Calculated properties

* Fe2 Hf3 In1 (space group #123): PBEsol (remark: without LO-TO splitting) highest Γ-point phonon frequency 241 1/cm
* Ca3 Co1 In3 Sn2 (space group #189), neutral antisite In on the Ca sublattice (In_Ca), cell size N_atoms = 27: r2SCAN+rVV10 mean density of states in a window of roughly ±0.4 eV centred on EF 0.321 states/eV per atom